{"formula": "BiSbNb2O8", "sg": "Cm", "case": "1 + 1 superlattice", "xc": "r²SCAN", "mean nearest-neighbour (NN) distance of bismuth for a coordination number of 7 [Å]": 2.479, "mean nearest-neighbour (NN) distance of antimony for a coordination number of 7 [Å]": 2.414}